Calculated properties

| crystal | system | functional | remark | result |
|---|---|---|---|---|
| B at the W Σ3 (112) symmetric tilt GB with [1-10] tilt axis (bcc) | 1 solute atom per 0.74 nm² | DFT-PBEsol | only its sign in r2SCAN was checked against measurements | Rice-Wang change in work of separation per solute atom, solute left in its as-cleaved position (negative if embrittling) -0.70 eV |
| interfacial In in the Cu(111)/bcc-Ta(110) coincidence-lattice supercell | solute coverage 1 atom per 0.78 nm², 14:10 coincidence cell, 10.2° rotation, Ta strained 3.1% and -2.7% | DFT (r2SCAN) | this method missed its lab check; an idealized interface, with no sites tried inside the Ta; the conductor would break within itself first | Rice-Wang change in work of separation per solute atom, solute on the Cu fracture surface (negative if embrittling) -0.91 eV; work of separation with solute minus that without, per area (solute on the Cu side of the fracture) -0.19 J m-2 |
| O at an interstitial site of the Σ5 (310)[001] symmetrical tilt boundary in CsCl-structured RhAl | 1 solute atom per 0.84 nm² | RPBE | not checked against measurements | Rice-Wang change in work of separation per solute atom, solute left in its as-cleaved position (negative if embrittling) -0.64 eV |
| As substituting for Si at the coincidence interface of C54 TiSi2(001) with bcc Ta(110) | one solute per 1.18 nm² of interface, 6:15 commensurate surface cells, twist angle 10.7°, in-plane strains of 1.6% and 0.2% in Ta, axes chosen so that a < b < c | RPBE | the same calculation in r2SCAN missed its lab check; an idealized interface, with no sites tried inside the Ta; the conductor would break within itself first | Rice-Wang change in work of separation per solute atom, solute on the Ta fracture surface (negative if embrittling) -0.87 eV |